DFT results

rock-salt LaSe in Fm-3m was studied in GGA-PBE, where its density of states within about 0.2 eV of the Fermi level equals 0.634 states/eV per atom and its mean Fermi velocity equals 6.510 10⁵ m/s.

Within DFT-LDA, Ga₃N₂Sb in P3m1, no. 156 (+0.75% biaxial strain in the (0001) plane) (remark: doubtful: the k-mesh, or the interpolation on it, may be too coarse) is found to have a density of states within about 0.2 eV of the Fermi level of 0.187 states/eV per atom.